DFT results

1. Am$_3$Fe$_4$SrO$_{12}$ (Pm, monoclinic): r²SCAN+U nearest neighbours (Fe–O) 1.97 Å, nearest neighbours (Am–O) 2.30 Å, nearest neighbours (Sr–O) 2.46 Å